DFT results

Mn₃Co (Pm3̄m) by LDA (remark: doubtful) -> mean atomic volume 10 A^3/atom
YSc₄InN₆ (Pmmm) by PET-OMAD-S+D3(BJ) (machine-learned potential) -> bulk modulus 200 GPa
BaHfV₂O₈ (P3̄m1), (101̄0)-plane biaxial strain: +2%, cell clamped out of plane by r2SCAN (remark: without LO-TO splitting) -> ω_max(Γ) 971 cm^-1
CaGa₂S₂Se₂ (Cccm) by PBEsol -> aggregate shear-wave velocity V_S 2.405 km/s, Θ_D (elastic) 279.9 K
NbPd6Sb (P4/mmm) by PBEsol -> ΔE_f -0.4 eV per atom
chalcopyrite zinc germanium arsenide by PBEsol -> computed band-gap energy 0.1 eV; vs experiment: band gap = 1.16 eV (chalcopyrite)
Ti₄RhCu (P4/mmm) by LAK (remark: doubtful: it includes the strain energy of another functional's geometry) -> ΔE_f -0.3 eV per atom
Lu₂NiZn (Fm3̄m) by HSE06 -> N(E) within ~0.2 eV of E_F 0.429 states/eV per atom, average v_F 6.594 10⁵ m/s
HfRu₂As₂ (I4/mmm) by PET-MAD-S 1.6 (machine-learned potential) -> softest optical mode frequency at q = 0 (negative if unstable) 54.99 cm^-1
CaLaPdZn₂ (Imm2), (100)-plane biaxial strain: +2.4%, cell clamped out of plane by PBEsol -> N(E) within ~0.2 eV of E_F 0.705 states/eV per atom, E(ε) − E(0) 9.812 meV/atom, mean in-plane stress (negative in compression) 2.805 GPa
Sc₃Zn₂Ga (P3̄m1), (0001)-plane biaxial strain: +1.6%, cell clamped out of plane by r2SCAN (remark: without LO-TO splitting) -> ω_max(Γ) 233 cm^-1
Sc₃IrRh₂Ga₃ (P6̄2m) by r2SCAN -> mean atomic volume 17 A^3/atom
CaAgCu (P4/nmm) by HSE06 (remark: doubtful: it includes the strain energy of another functional's geometry) -> ΔE_f -0.1 eV per atom
Fe₂Al (I4/mcm) by SOGGA -> mean atomic volume 12 A^3/atom
KYTe₂ (P3̄m1) by sX-LDA -> computed lowest direct bandgap 2.217 eV
ZrRhAs (F4̄3m) by M08-HX -> computed band-gap energy 3.4 eV
Zr₃N₂S (P6₃/mmc) by MACE-MPA-0 (machine-learned potential) -> ΔE_f -1.7 eV per atom
SnZrI5Cl (P1) by r2SCAN -> longitudinal sound speed in the polycrystalline material 2.234 km/s, aggregate shear-wave velocity V_S 1.294 km/s, Θ_D (elastic) 124.9 K
InB4As2P3 (R3m) by MACE-MPA-0 (machine-learned potential) (remark: doubtful: it relaxed to a cell whose proportions differ from the given one's by over 8%) -> mean atomic volume 15 A^3/atom
ordered Mg₀.₇₅Zn₀.₂₅O (P3m1), +0.75% biaxial strain parallel to (0001) by LAK -> computed band-gap energy 2.9 eV
ordered CdSe₀.₅Te₀.₅ (I4̄2d), at p = 1 GPa by r2SCAN -> mean atomic volume 31 A^3/atom
ordered In₀.₂₅Ga₀.₅Al₀.₂₅As (I4̄) by LDA -> softest optical mode frequency at q = 0 (negative if unstable) 69.75 cm^-1
HgBe3S3Se (R3m), +1% uniaxial strain along [11-20] by DD-r²SCANH -> computed band-gap energy 2.6 eV
Ag₃AlGa₂O₆ (C2/m) by r2SCAN -> ΔE_f -1.7 eV per atom